First-principles data

crystal	space group	system	method	E(ε) − E(0) [meV per atom]	uniaxial stress σ (positive in tension) [GPa]
InGaAl2N4	P-42m	+1% uniaxial strain along [100]	PET-OMat-S (machine-learned potential)	0.693	1.755